vdW-DF2 run on Co3Sn2S2 (space group R-3m) finished: longitudinal sound velocity = 4.24 km s⁻¹, transverse sound speed c_T = 2.32 km s⁻¹, T_Debye = 293 K